DFT results

crystal & space group & method & energy of formation [eV per atom] \\
\hline
CrVO$_4$ (chromium vanadate) & Cmmm, #65 & r²SCAN & -2.43 \\